DFT results

When Sc₂Co₃Cu (R-3m) is calculated with r²SCAN, the volume-specific absorption cross-section σ_abs/V of a small sphere in H₂O (400–700 nm) is 15 μm²/μm³ and the volume-specific absorption cross-section σ_abs/V of a small sphere in H₂O (700–1350 nm) is 4.3 μm²/μm³.

We ran r²SCAN on TiNb₂Sn (P4/mmm) and found that its volume-specific absorption cross-section σ_abs/V of a small sphere in H₂O (400–700 nm) is 12 μm²/μm³ and its volume-specific absorption cross-section σ_abs/V of a small sphere in H₂O (700–1350 nm) is 4.0 μm²/μm³.

When PtCuZn6 (R-3m) is calculated with r²SCAN, the volume-specific absorption cross-section σ_abs/V of a small sphere in H₂O (400–700 nm) is 16 μm²/μm³ and the volume-specific absorption cross-section σ_abs/V of a small sphere in H₂O (700–1350 nm) is 3.8 μm²/μm³.

When La₃ZnIn₂ (P-3m1) is calculated with r²SCAN, the volume-specific absorption cross-section σ_abs/V of a small sphere in H₂O (400–700 nm) is 18 μm²/μm³ and the volume-specific absorption cross-section σ_abs/V of a small sphere in H₂O (700–1350 nm) is 4.4 μm²/μm³.

We ran r²SCAN on Mg₃RhAg₂ (P-3m1) and found that its volume-specific absorption cross-section σ_abs/V of a small sphere in H₂O (400–700 nm) is 21 μm²/μm³ and its volume-specific absorption cross-section σ_abs/V of a small sphere in H₂O (700–1350 nm) is 2.9 μm²/μm³.

When Ag₄Zn₂Sn (I4/mmm) is calculated with r²SCAN, the volume-specific absorption cross-section σ_abs/V of a small sphere in H₂O (400–700 nm) is 11 μm²/μm³ and the volume-specific absorption cross-section σ_abs/V of a small sphere in H₂O (700–1350 nm) is 2.1 μm²/μm³.

We ran r²SCAN on NbNi4Cu (F-43m) and found that its volume-specific absorption cross-section σ_abs/V of a small sphere in H₂O (400–700 nm) is 12 μm²/μm³ and its volume-specific absorption cross-section σ_abs/V of a small sphere in H₂O (700–1350 nm) is 3.2 μm²/μm³.

When La₄Zn₂N (C2/m) is calculated with r²SCAN, the volume-specific absorption cross-section σ_abs/V of a small sphere in H₂O (400–700 nm) is 28 μm²/μm³ and the volume-specific absorption cross-section σ_abs/V of a small sphere in H₂O (700–1350 nm) is 5.1 μm²/μm³.